First-principles data

crystal, system, theory, remark, result
amorphous InGaZnO4 of low density (5.24 g/cm³), "O atom (bonded to 2 Ga and 1 Zn; 2.86 Å from the defect) at an O vacancy with one H 2.4 Å away (charge -1; as H on metal; the missing O was bonded to 1 Ga and 2 Zn; the metals nearest to the vacant site are Zn at 1.5 Å, Ga at 1.6 Å, Zn at 1.6 Å, Zn at 3.5 Å and Ga at 3.6 Å)", LAK on r2SCAN geometries, "such values missed their lab check; a learned potential made the glass; metals trap two of the electrons, and in HSE06 such forms are almost never as stable as charge +1", quadrupole coupling C_Q of ¹⁷O 4.54 MHz
amorphous indium-gallium oxide (1:2 In:Ga), "O atom (bonded to 2 In and 1 Ga; 2.92 Å from the defect) at an O vacancy (charge +2; the missing O was bonded to 1 In and 2 Ga; nearest metals Ga at 2.1 Å, Ga at 2.4 Å, Ga at 2.8 Å, In at 3.2 Å and Ga at 3.4 Å)", LAK on r2SCAN geometries, such values missed their lab check; a learned potential made the glass; includes a lasting rearrangement of the glass, quadrupole coupling C_Q of ¹⁷O 4.82 MHz
amorphous In-Ga oxide (In:Ga = 1:5), "O atom (bonded to 2 In and 1 Ga; to 1 In and 2 Ga without the defect; 3.24 Å from the defect) at an O vacancy with two H 3.9 and 4.1 Å away (charge 0; as two H on metals; the missing O was bonded to 3 Ga; the metals nearest to the vacant site are Ga at 2.1 Å, Ga at 2.1 Å, Ga at 2.8 Å, Ga at 2.9 Å and Ga at 2.9 Å)", HSE06 on r2SCAN geometries, such values missed their lab check; a learned potential made the glass; includes a lasting rearrangement of the glass, quadrupole coupling C_Q of ¹⁷O 5.10 MHz
amorphous phase of In-Ga-Zn-O with 4:1:1 cation stoichiometry, "O atom (bonded to 4 In; 2.90 Å from the defect) at an O vacancy holding one H (charge +1; as H on metal; the missing O was bonded to 3 In and 1 Zn; nearest metals In at 2.2 Å, In at 2.3 Å, Zn at 2.5 Å, In at 2.6 Å and Ga at 3.3 Å)", LAK on r2SCAN geometries, such values missed their lab check; a learned potential made the glass, quadrupole coupling C_Q of ¹⁷O -1.51 MHz
amorphous gallium-zinc oxide (5:1 Ga:Zn), "O atom (bonded to 3 Ga; 2.39 Å from the defect) at an O vacancy holding two H (charge 0; as two H on metals; the missing O was bonded to 2 Ga and 1 Zn; nearest metals Ga at 1.7 Å, Ga at 1.9 Å, Zn at 2.0 Å, Ga at 3.0 Å and Ga at 3.2 Å)", LAK on r2SCAN geometries, such values missed their lab check; a learned potential made the glass, quadrupole coupling C_Q of ¹⁷O 5.88 MHz
amorphous indium-zinc oxide (1:2 In:Zn), "O atom (bonded to 2 In and 2 Zn at 1.90 to 2.43 Å), defect-free, melt-quenched sample 3", HSE06 on r2SCAN geometries, such values missed their lab check; a learned potential made the glass, quadrupole coupling C_Q of ¹⁷O -1.57 MHz
amorphous In-Ga-Zn oxide (In:Ga:Zn = 5:1:3), "O atom (bonded to 1 In, 1 Ga and 1 Zn; to 1 In, 1 Ga and 2 Zn without the defect; 2.39 Å from the defect) at an O vacancy holding one H (charge +1; as H on metal; the missing O was bonded to 2 In and 2 Zn; nearest metals Zn at 1.9 Å, Zn at 2.0 Å, In at 2.2 Å, In at 2.4 Å and Ga at 3.3 Å)", LAK on r2SCAN geometries, "such values missed their lab check; a learned potential made the glass; the sign means little, as η is near 1", quadrupole coupling C_Q of ¹⁷O -3.63 MHz
amorphous phase of In-Ga-Zn-O with 2:1:2 cation stoichiometry, "O atom (bonded to 3 In and 1 Ga; 3.13 Å from the defect) at an O vacancy (charge +2; the missing O was bonded to 2 In and 1 Ga; nearest metals Ga at 2.0 Å, In at 2.2 Å, In at 2.5 Å, Ga at 3.3 Å and Zn at 3.6 Å)", LAK on r2SCAN geometries, such values missed their lab check; a learned potential made the glass; includes a lasting rearrangement of the glass, quadrupole coupling C_Q of ¹⁷O 2.31 MHz
amorphous phase of In-Ga-Zn-O with 2:3:1 cation stoichiometry, "O atom (bonded to 1 In and 2 Ga; to 2 In and 1 Ga without the defect; 3.81 Å from the defect) at an O vacancy (charge +2; the missing O was bonded to 1 In, 2 Ga and 1 Zn; nearest metals Zn at 2.2 Å, Ga at 2.3 Å, Ga at 2.3 Å, In at 2.5 Å and Ga at 3.3 Å)", LAK on r2SCAN geometries, such values missed their lab check; a learned potential made the glass; includes a lasting rearrangement of the glass, quadrupole coupling C_Q of ¹⁷O -2.69 MHz
amorphous gallium-zinc oxide (1:1 Ga:Zn), "O atom (bonded to 2 Ga and 1 Zn; 3.22 Å from the defect) at an O vacancy (charge 0; the missing O was bonded to 2 Ga and 2 Zn; nearest metals Ga at 1.2 Å, Ga at 1.6 Å, Zn at 2.4 Å, Zn at 2.4 Å and Zn at 3.4 Å)", r2SCAN, such values missed their lab check; a learned potential made the glass, quadrupole coupling C_Q of ¹⁷O 5.49 MHz; field-gradient asymmetry η 0.43
amorphous In-Ga-Zn oxide (In:Ga:Zn = 1:3:2), "O atom (bonded to 3 Ga; 1.78 Å from the defect) at an O vacancy (charge +2; the missing O was bonded to 3 Ga; nearest metals Ga at 1.9 Å, Ga at 2.1 Å, Ga at 2.4 Å, Ga at 3.3 Å and Ga at 3.3 Å)", HSE06 on r2SCAN geometries, such values missed their lab check; a learned potential made the glass; includes a lasting rearrangement of the glass, quadrupole coupling C_Q of ¹⁷O 6.17 MHz
amorphous gallium-zinc oxide (1:5 Ga:Zn), "O atom (bonded to 1 Ga and 2 Zn; 2.83 Å from the defect) at interstitial H (charge +1; as a hydroxyl; nearest metals Zn at 2.5 Å, Ga at 2.5 Å, Zn at 2.5 Å, Zn at 2.6 Å and Zn at 2.7 Å)", LAK on r2SCAN geometries, such values missed their lab check; a learned potential made the glass, quadrupole coupling C_Q of ¹⁷O 3.90 MHz
amorphous phase of In-Ga-Zn-O with 2:1:3 cation stoichiometry, "O atom (bonded to 3 In and 2 Zn; 2.92 Å from the defect) at interstitial H (charge +1; as a hydroxyl; nearest metals In at 2.5 Å, Zn at 2.6 Å, In at 2.6 Å, Zn at 2.7 Å and Zn at 2.8 Å)", r2SCAN, such values missed their lab check; a learned potential made the glass, quadrupole coupling C_Q of ¹⁷O -2.16 MHz; field-gradient asymmetry η 0.89
non-crystalline Ga2O3, "O atom (bonded to 3 Ga at 1.81 to 2.05 Å) (the higher in coupling of 2 such), defect-free, melt-quenched sample 8", r2SCAN, such values missed their lab check; a learned potential made the glass, quadrupole coupling C_Q of ¹⁷O 5.37 MHz; field-gradient asymmetry η 0.37
amorphous gallium-zinc oxide (2:1 Ga:Zn), "O atom (bonded to 2 Ga and 2 Zn; 2.47 Å from the defect) (the lower in coupling of 2 such) at an O vacancy with one H 2.5 Å away (charge -1; as H on metal; the missing O was bonded to 2 Ga and 2 Zn; the metals nearest to the vacant site are Zn at 1.6 Å, Ga at 2.1 Å, Ga at 2.2 Å, Zn at 2.4 Å and Ga at 3.6 Å)", HSE06 on r2SCAN geometries, such values missed their lab check; a learned potential made the glass; metals trap two of the electrons, quadrupole coupling C_Q of ¹⁷O -3.25 MHz
amorphous phase of In-Ga-Zn-O with 1:2:1 cation stoichiometry, "O atom (bonded to 2 Ga and 2 Zn at 1.85 to 2.17 Å), defect-free, melt-quenched sample 8", r2SCAN, such values missed their lab check; a learned potential made the glass, quadrupole coupling C_Q of ¹⁷O -2.02 MHz; field-gradient asymmetry η 0.33
amorphous phase of In-Ga-Zn-O with 3:1:1 cation stoichiometry, "O atom (bonded to 2 In and 1 Ga; 2.75 Å from the defect) at interstitial H (charge +1; as a hydroxyl; nearest metals Ga at 2.4 Å, In at 2.6 Å, In at 2.7 Å, Zn at 2.8 Å and In at 3.0 Å)", HSE06 on r2SCAN geometries, such values missed their lab check; a learned potential made the glass, quadrupole coupling C_Q of ¹⁷O 6.01 MHz
amorphous phase of In-Ga-Zn-O with 10:1:1 cation stoichiometry, "O atom (bonded to 3 In and 1 Zn; 3.63 Å from the defect) at an O vacancy holding two H (charge +2; as one H on metal and a hydroxyl; the missing O was bonded to 2 In and 1 Ga; nearest metals Ga at 1.8 Å, In at 2.0 Å, In at 2.3 Å, In at 3.2 Å and In at 3.5 Å)", LAK on r2SCAN geometries, such values missed their lab check; a learned potential made the glass, quadrupole coupling C_Q of ¹⁷O -3.92 MHz
non-crystalline In2O3, "O atom (bonded to 4 In; 3.86 Å from the defect) at interstitial H (charge +1; as a hydroxyl; nearest metals In at 2.4 Å, In at 2.4 Å, In at 2.5 Å, In at 2.7 Å and In at 3.5 Å)", HSE06 on r2SCAN geometries, such values missed their lab check; a learned potential made the glass; the structure isn't a minimum in HSE06, quadrupole coupling C_Q of ¹⁷O 3.76 MHz
amorphous indium-zinc oxide (2:1 In:Zn), "O atom (bonded to 3 In and 1 Zn; 3.62 Å from the defect) at an O vacancy holding two H (charge 0; as two H on metals; the missing O was bonded to 4 In; nearest metals In at 1.7 Å, In at 2.4 Å, In at 2.4 Å, In at 2.8 Å and Zn at 3.7 Å)", HSE06 on r2SCAN geometries, such values missed their lab check; a learned potential made the glass; includes a lasting rearrangement of the glass, quadrupole coupling C_Q of ¹⁷O -2.04 MHz
amorphous indium-gallium oxide (2:1 In:Ga), "O atom (bonded to 2 In and 1 Ga at 1.93 to 2.16 Å), defect-free, melt-quenched sample 5", HSE06 on r2SCAN geometries, such values missed their lab check; a learned potential made the glass, quadrupole coupling C_Q of ¹⁷O 4.62 MHz
amorphous In-Zn oxide (In:Zn = 5:1), "O atom (bonded to 4 In; 3.57 Å from the defect) at two interstitial H from a split H2 (charge 0; as one H on metal and a hydroxyl; the metals nearest to either H are In at 1.8 Å, Zn at 2.3 Å, Zn at 2.4 Å, In at 2.8 Å and In at 2.8 Å)", LAK on r2SCAN geometries, such values missed their lab check; a learned potential made the glass, quadrupole coupling C_Q of ¹⁷O 3.12 MHz
amorphous gallium-zinc oxide (1:2 Ga:Zn), "O atom (bonded to 1 Ga and 3 Zn; 3.41 Å from the defect) at an O vacancy holding two H (charge 0; as two H on metals; the missing O was bonded to 2 Ga and 1 Zn; nearest metals Zn at 1.7 Å, Ga at 2.3 Å, Ga at 2.3 Å, Zn at 3.4 Å and Ga at 3.4 Å)", HSE06 on r2SCAN geometries, such values missed their lab check; a learned potential made the glass, quadrupole coupling C_Q of ¹⁷O 2.05 MHz
amorphous In-Ga-Zn oxide (In:Ga:Zn = 1:1:4), "O atom (bonded to 4 Zn at 1.88 to 2.02 Å), defect-free, quenched sample 6", HSE06 on r2SCAN geometries, such values missed their lab check; a learned potential made the glass, quadrupole coupling C_Q of ¹⁷O 2.66 MHz
amorphous phase of In-Ga-Zn-O with 3:2:1 cation stoichiometry, "O atom (bonded to 1 In and 2 Ga; 2.98 Å from the defect) at interstitial H (charge -1; as a hydroxyl; nearest metals Ga at 2.6 Å, In at 2.7 Å, In at 2.8 Å, In at 3.0 Å and In at 3.4 Å)", r2SCAN, "such values missed their lab check; a learned potential made the glass; it may ionize in a larger cell; metals trap two of the electrons, and in HSE06 such forms are almost never as stable as charge +1; the sign means little, as η is near 1", quadrupole coupling C_Q of ¹⁷O 3.96 MHz; field-gradient asymmetry η 0.99
amorphous indium-gallium oxide (3:1 In:Ga), "O atom (bonded to 3 In; 3.17 Å from the defect) at an O vacancy holding one H (charge +1; as H on metal; the missing O was bonded to 3 In and 1 Ga; nearest metals In at 2.0 Å, In at 2.1 Å, Ga at 2.1 Å, In at 2.7 Å and Ga at 3.7 Å)", r2SCAN, such values missed their lab check; a learned potential made the glass, quadrupole coupling C_Q of ¹⁷O 3.65 MHz; field-gradient asymmetry η 0.57
amorphous In-Ga oxide (In:Ga = 1:1), "O atom (bonded to 3 In and 1 Ga; 3.14 Å from the defect) at an O vacancy (charge 0; the missing O was bonded to 3 In and 1 Ga; nearest metals In at 1.7 Å, In at 2.0 Å, In at 2.4 Å, Ga at 2.4 Å and Ga at 3.4 Å)", HSE06 on r2SCAN geometries, "such values missed their lab check; a learned potential made the glass; the sign means little, as η is near 1", quadrupole coupling C_Q of ¹⁷O -3.57 MHz
amorphous indium-zinc oxide (1:5 In:Zn), "O atom (bonded to 4 Zn at 1.97 to 2.04 Å), defect-free, melt-quenched sample 4", r2SCAN, such values missed their lab check; a learned potential made the glass, quadrupole coupling C_Q of ¹⁷O 3.30 MHz; field-gradient asymmetry η 0.40
amorphous phase of In-Ga-Zn-O with 1:4:1 cation stoichiometry, "O atom (bonded to 3 Ga; 2.87 Å from the defect) at an O vacancy (charge 0; the missing O was bonded to 3 Ga; nearest metals Ga at 1.4 Å, Ga at 1.7 Å, Ga at 2.0 Å, Ga at 3.3 Å and Ga at 3.7 Å)", HSE06 on r2SCAN geometries, such values missed their lab check; a learned potential made the glass; includes a lasting rearrangement of the glass, quadrupole coupling C_Q of ¹⁷O 5.74 MHz
amorphous phase of In-Ga-Zn-O with 1:3:6 cation stoichiometry, "O atom (bonded to 4 Zn at 1.97 to 2.00 Å), defect-free, melt-quenched sample 7", r2SCAN, such values missed their lab check; a learned potential made the glass, quadrupole coupling C_Q of ¹⁷O 1.73 MHz; field-gradient asymmetry η 0.55